DFT results

At the optPBE-vdW level, Y₃AlN [Pm3̄m, #221] shows a density of states within about 0.4 eV of the Fermi energy of 0.398 states/eV per atom.
At the DFT-PBEsol level, Tl_{In} (10-fold site) in Sr₃In₁₁ [C2/m, #12] (1 in 22) shows a density of states within about 0.4 eV of the Fermi energy of 0.392 states/eV per atom.
At the DFT (r2SCAN) level, LiCo6Ge6 [P6/mmm] shows a density of states within about 0.4 eV of the Fermi energy of 0.714 states/eV per atom.
At the DFT (r2SCAN) level, As_{Fe} (next to 8 Fe) in D03 triiron aluminide (1 in 24) shows a density of states within about 0.4 eV of the Fermi energy of 0.747 states/eV per atom, a spin polarisation near the Fermi level of -56.47 %, a total magnetization of the cell of 56.29 Bohr magnetons and a largest local magnetic moment (spin contribution) of 2.704 Bohr magnetons.
According to r2SCAN+SOC, LaY2ScIn4 [R-3m] has a density of states within about 0.4 eV of the Fermi energy of 0.642 states/eV per atom.
According to hybrid DFT (HSE06), neutral V_{Sr} in Sr₂Ag₄ZnAl₃ [P4̄m2, #115] (40-atom cell) has a density of states within about 0.4 eV of the Fermi energy of 0.467 states/eV per atom.
At the DFT (r2SCAN) level, CoGa4Al [I4/mcm] shows a density of states within about 0.4 eV of the Fermi energy of 0.369 states/eV per atom.
At the SCAN+rVV10 level, neutral Rh_{Ga} in Li₂RhGa [F4̄3m, #216] (32-atom cell) (remark: doubtful: the cell isn't fully relaxed) shows a density of states within about 0.4 eV of the Fermi energy of 0.389 states/eV per atom.
According to DFT (LDA), neutral Hᵢ in Ca₃La₂ [R3̄m, #166] (35-atom cell) has a density of states within about 0.4 eV of the Fermi energy of 1.305 states/eV per atom.
At the DFT (r2SCAN) level, AcMnOTe₂ [C2/m, #12] (remark: not the ground state) shows a density of states within about 0.4 eV of the Fermi energy of 0.250 states/eV per atom, a spin polarisation near the Fermi level of 78.26 % and a largest local magnetic moment (spin contribution) of 4.178 Bohr magnetons.
At the optB88-vdW level, Al substituting for Sn (site 1 of 3) in LaPtSn2 [P21/m] (1 in 16) shows a density of states within about 0.4 eV of the Fermi energy of 0.398 states/eV per atom.
According to r2SCAN+rVV10, ScMnS₂ [P4/mmm, #123] has a density of states within about 0.4 eV of the Fermi energy of 0.371 states/eV per atom, a spin polarisation near the Fermi level of -49.14 % and a largest local magnetic moment (spin contribution) of 4.274 Bohr magnetons.
At the DFT-PBEsol level, RuRh7Pt4 [P-3m1] shows a density of states within about 0.4 eV of the Fermi energy of 1.419 states/eV per atom, a G_VRH of 141.6 GPa, a Young's modulus (Voigt–Reuss–Hill average) of 366.5 GPa, an elastic stiffness coefficient c11 of 509.0 GPa, an elastic stiffness coefficient c12 of 207.1 GPa and an elastic stiffness coefficient c13 of 177.3 GPa.
According to r2SCAN+SOC, Sn_{Ga} in Y₂ScGa₂ [P4/mbm, #127] (1 in 12) has a density of states within about 0.4 eV of the Fermi energy of 0.806 states/eV per atom.
At the r2SCAN+SOC level, Si substituting for Ga (4-fold site) in La2Au4AgGa3 [C222] (1 in 9) shows a density of states within about 0.4 eV of the Fermi energy of 0.495 states/eV per atom.
At the HISS level, In substituting for Si (next to 4 Mo, 1 Si and 4 Ti) in Ti2Mo3Si4 [P21/c] (1 in 16) shows a density of states within about 0.4 eV of the Fermi energy of 0.429 states/eV per atom.
According to DFT-PBEsol, Zn_{Ag} in CaAu₁₀Ag₂ [P1̄, #2] (1 in 4) has a density of states within about 0.4 eV of the Fermi energy of 0.278 states/eV per atom.
At the hybrid DFT (HSE06) level, Lu₅Ga₃O [Fmmm, #69] shows a density of states within about 0.4 eV of the Fermi energy of 0.225 states/eV per atom.
According to HSEsol, Rh₄CuZnGa₂ [P4/mmm, #123] has a density of states within about 0.4 eV of the Fermi energy of 0.356 states/eV per atom.
At the HISS level, Ag_{Cu} (next to 8 Al, 1 Cu and 5 Ir) in Ir₂Ni₃Cu₃Al₈ [P4mm, #99] (1 in 6) shows a density of states within about 0.4 eV of the Fermi energy of 0.246 states/eV per atom.
According to TM, Ti substituting for Hf (4-fold site) in Hf3NbCN2 [I4mm] (1 in 15) has a density of states within about 0.4 eV of the Fermi energy of 0.427 states/eV per atom.
At the optPBE-vdW level, Sb substituting for Sn (site 2 of 2) in TaSn4Se10 [P-3m1] (1 in 12) shows a density of states within about 0.4 eV of the Fermi energy of 0.233 states/eV per atom.
At the optPBE-vdW level, Pb substituting for Ge (site 2 of 2) in Ge2Si5C5Sn2 [R3m] (1 in 6) shows a density of states within about 0.4 eV of the Fermi energy of 0.157 states/eV per atom.
According to hybrid DFT (HSE06), neutral V_{Sn} in In₅Sn₂ [C2/m, #12] (28-atom cell) has a density of states within about 0.4 eV of the Fermi energy of 0.418 states/eV per atom.
At the DFT-PBEsol level, Zn substituting for Al (3-fold site) in LaRhAl5 [P4/mmm] (1 in 20) shows a density of states within about 0.4 eV of the Fermi energy of 0.304 states/eV per atom.
According to DFT (LDA), Nb₃Si₅C₈ [P3m1, #156] has a density of states within about 0.4 eV of the Fermi energy of 0.351 states/eV per atom.
According to DFT-PBEsol, Pt₅PdCo₅Ni [Cm, #8] has a density of states within about 0.4 eV of the Fermi energy of 1.209 states/eV per atom, a spin polarisation near the Fermi level of -53.08 % and a largest local magnetic moment (spin contribution) of 1.895 Bohr magnetons.
According to AM05, Mg₅Ta₃N₈ [R3̄m, #166] has a density of states within about 0.4 eV of the Fermi energy of 0.152 states/eV per atom.
At the r2SCAN+rVV10 level, F_{O} in CaMn₇O₁₂ [Im3̄, #204] (4.17% F) (remark: not the ground state) shows a density of states within about 0.4 eV of the Fermi energy of 0.151 states/eV per atom, a spin polarisation near the Fermi level of 99.79 %, a total magnetization of the cell of 55 Bohr magnetons and a largest local magnetic moment (spin contribution) of 3.575 Bohr magnetons.
According to DFT-PBEsol, Sr₂Cu₆As₅ [I4/mmm, #139] has a density of states within about 0.4 eV of the Fermi energy of 0.314 states/eV per atom.
At the DFT (r2SCAN) level, In9Sn2Bi [P4/mmm] shows a density of states within about 0.4 eV of the Fermi energy of 0.485 states/eV per atom.
According to DFT-PBEsol, a neutral Ti vacancy (6-fold site) in Ti10CuSb5 [C2] (32-atom cell) has a density of states within about 0.4 eV of the Fermi energy of 1.052 states/eV per atom.